DFT results

According to MACE-MPA-0 (machine-learned potential), MnCo2B (Pnma) has a bulk modulus B0 of 179 GPa.
According to DFT (PBEsol), Ni5Ge3 (C2/c) (under an applied pressure of 5 GPa) has an average DOS within approximately ±0.4 eV of the Fermi level of 0.514 states/eV per atom.